Simulation summary

DD-PBE0 on HSE06 geometries gives the complex formed by an interstitial Li atom and Al substituting for Hf in monoclinic HfO$_2$ (P2$_1$/c) (charge +1, spin 1/2, about C1 symmetry, nucleus: O with 3 Hf at 2.05 to 2.12 Å, 4.93 Å from the atom with the most spin) (remark: the sign means little, as η is near 1) a quadrupole coupling eQVzz/h of ¹⁷O of -0.65 MHz.
binary-encounter-Bethe (BEB) theory on G0W0 levels//ωB97X-D3(BJ) gives gaseous TaS (name: tantalum monosulfide) (remark: not checked against measurements; a ground state's spin is unsure) a peak total electron-impact ionization cross section of 10.9 Å² and an electron energy at the peak of the ionization cross section of 52 eV.
LAK on r2SCAN geometries predicts that a Ga atom (bonded to 4 O; 3.93 Å from the defect) at an O vacancy with one H 3.4 Å away (charge -1; as H on metal; the missing O was bonded to 3 In and 1 Ga; the metals nearest to the vacant site are In at 1.5 Å, In at 2.0 Å, Ga at 2.2 Å, In at 3.3 Å and Ga at 3.6 Å) in In-Ga-O in the amorphous phase (In:Ga at. ratio 1:1) (remark: such values missed their lab check; a learned potential made the glass; metals trap two of the electrons, and in HSE06 such forms are almost never as stable as charge +1) has a quadrupole coupling C_Q of ⁷¹Ga of -11.0 MHz.
DFT (PBEsol) gives diffusion of the interstitial O along the coincidence interface of NiAl(110) with O-terminated α-quartz SiO2(0001) (matched at 15:8 surface cells, rotated by 30°, SiO2 strained by 2.9% and 0.8%) (remark: the same calculation in r2SCAN missed its lab check; an idealized interface; some host atoms leave their sites in the lowest form) a migration barrier (along [001]) of 1.87 eV, a migration barrier (along [1-10]) of 1.87 eV, a migration barrier in the easiest direction minus the bulk's of 1.71 eV and a migration barrier in the easiest direction minus the bulk's, plus the segregation energy of -1.23 eV.
ωB97M-V//ωB97X-D3(BJ) gives the gas-phase dissociative ionization e⁻ + Ni(OH)(iPr-amd) → Ni(iPr-amd) + OH⁺ + 2 e⁻ (iPr-amd: N,N'-diisopropylacetamidinato) (remark: not checked against measurements) a thermochemical threshold energy at 0 K of 16.85 eV.
LAK on r2SCAN geometries predicts that a Zn atom (neighbours O at 1.95, 1.99, 2.01 and 2.01 Å; nearest metal In at 3.07 Å; 2.89 Å from the defect) at an O vacancy (charge +2; the missing O was bonded to 2 In and 1 Ga; nearest metals In at 1.4 Å, In at 2.5 Å, Zn at 2.9 Å, Ga at 3.0 Å and Zn at 3.3 Å) in amorphous In-Ga-Zn oxide (In:Ga:Zn = 5:1:3) (remark: such values missed their lab check; a learned potential made the glass; includes a lasting rearrangement of the glass) has a quadrupole coupling C_Q of ⁶⁷Zn of -13.5 MHz and a field-gradient asymmetry η of 0.65.
transition-state theory on r2SCAN+rVV10 gives one H2O molecule in amorphous GeO2 (at one cell's bottleneck, centred 2.43 Å from the nearest atom of the undisturbed glass, closest contact H to O 1.84 Å) (remark: not checked against measurements; a learned potential made the glass; may hold only below about 10^-1 Pa; the gas only turns or shifts at the saddle; a lower path may be missing; uncertain by an order of magnitude or more; a real film may be far more permeable) a log10 of the permeability in mol/(m s Pa) (that cell's, dilute gas, 25 °C) of -15.6.
r2SCAN meta-GGA predicts that a Zn atom (bonded to 4 O; 3.51 Å from the defect) at interstitial H (charge -1; as H on metal; nearest metals Zn at 1.7 Å, Zn at 1.9 Å, In at 2.3 Å, Zn at 2.5 Å and Zn at 3.1 Å) in amorphous oxide with a metal composition of In:Ga:Zn = 5:1:6 (remark: such values missed their lab check; a learned potential made the glass; usually not the lowest form at this charge; includes a lasting rearrangement of the glass) has a quadrupole coupling C_Q of ⁶⁷Zn of 20.7 MHz and a field-gradient asymmetry η of 0.48.
LAK on r2SCAN+rVV10 geometries gives MoSe$_2$ (2H polytype, P63/mmc) containing 3.2×10²⁰ Cl atoms per cm³ on 1% of its Se lattice sites (bulk layered crystal, periodic array of neutral dopants, at the undoped r2SCAN+rVV10 lattice, site symmetry 3m, no spin-orbit coupling) (remark: not checked against measurements; another form is close in energy, and other methods may prefer it; its carriers are neither clearly free nor bound) a share of the conduction band edge on Cl of 1.3 % and a spin splitting of the conduction band edge (minority minus majority) of 0.034 eV.
rev-vdW-DF2//r2SCAN+rVV10 predicts that the reaction OH* + tBuOH → OtBu* + H2O (surface group's replacement) on hydroxylated wurtzite ZnO(0001), OH_br density = 5.6 nm⁻² (br = bridging) (1.08 nm² cell) (remark: not checked against measurements; the polar slab has an unscreened field) has an adsorption energy before reaction (negative if bound) of -1.11 eV and a reaction energy (from the separated reactants to the separated products, at the best site found) of -0.10 eV.
PBEsol on r2SCAN geometries predicts that Mg hopping between interstitial positions in Ni$_2$Si (Pnma) (axes b < a < c) (remark: not checked against measurements; the whole cell distorts, so it may depend on the cell's size) has a migration barrier (along [010]) of 1.25 eV, a migration barrier (in all three dimensions) of 1.67 eV and a solution energy at the highest saddle (against bulk Mg) of 5.34 eV.
r2SCAN meta-GGA gives Ge_2O≡Ge dangling bond near the Ge(001)/GeO$_2$ interface (0.9 Å into the Ge from interface 1, total charge 0, reaction: Ge-H + NH3 → Ge-NH2 + H2) (remark: one path at one site in one model; the bonds that change differ from those named; an end point may not be fully relaxed; may include a change elsewhere in the stack; not checked against measurements) an energy of the final state relative to the neutral passivated site alone and NH3 in the gas of -0.06 eV.
r2SCAN meta-GGA gives an In atom (bonded to 5 O; 2.45 Å from the defect) at an O vacancy (charge +2; the missing O was bonded to 1 In and 3 Zn; nearest metals Zn at 2.0 Å, Zn at 2.0 Å, In at 2.4 Å, Zn at 2.5 Å and Zn at 2.9 Å) in amorphous oxide with a metal composition of In:Ga:Zn = 1:3:6 (remark: not checked against measurements; a learned potential made the glass; without the cell's charged background, about 0.2 eV higher per unit of positive charge; with the core hole its sign may differ) an initial-state In 1s binding-energy shift (relative to its element's mean in the defect-free film) of 0.41 eV and an initial-state In 1s binding-energy shift (relative to the same atom without the defect) of 0.38 eV.
r2SCAN molecular dynamics gives the recoil ejection of MgF from the surface of clean MgO(100) after replacing O with 2 F at 5.7 nm⁻² (kick along the outward normal to the group MgF as a whole with ligands that it shared with its neighbours, which has 1 Mg-O, 3 Mg-F and 2 F-Mg bonds to the surface and whose Mg lies 0.16 Å below the highest atom, 1.41 nm² cell at 0 K, one trajectory after a recoil of 16.85 eV) a gain in potential energy (at 6.25 fs) of 0.88 eV, a gain in potential energy (at 12.56 fs) of 2.40 eV, a gain in potential energy (at 18.97 fs) of 3.94 eV, a gain in potential energy (at 25.47 fs) of 5.18 eV, a gain in potential energy (at 33.14 fs) of 6.25 eV and a gain in potential energy (at 41.96 fs) of 7.16 eV.
RPBE//rev-vdW-DF2 gives Ru(cymene)(chd)(a) → Ru(cyclo[C(CH(CH$_2$)(CH$_3$))CHCHC(CH$_3$)CHCH])(chd)(a) + H(a) on the Ru(10$\bar{1}$5) facet precovered by CO at 5.9 per nm² (1.69 nm² cell, chd: 1,3-cyclohexadiene, cymene: p-cymene) (remark: any barrier to entering the layer is left out) an energy of the transition state relative to the gas-phase reactant of 2.46 eV.
r2SCAN ΔSCF on r2SCAN+rVV10 geometries gives an F atom (bonded to Mo; F-Mo 1.86 Å; one of 2 alike) of intact adsorbed MoF6 on clean Al(111) (coverage 0.91 per nm²) (remark: not checked against measurements; at best metastable, as a reacted form is lower) an initial-state part of the F 1s shift (relative to F bonded to Mo in gaseous MoF6, after adding the adsorbate-free surface's work function) of -3.02 eV.